Computed values

compound & symmetry & system & method & cubic-to-harmonic force ratio in percent at classical thermal displacements & % of heat-carrying phonon scattering from 4ph processes & Wigner coherence term as a percentage of total κ_L \\
\hline
Sc6WO12 & R-3 & at 300 K & r2SCAN meta-GGA & 15 & 7 & 13 \\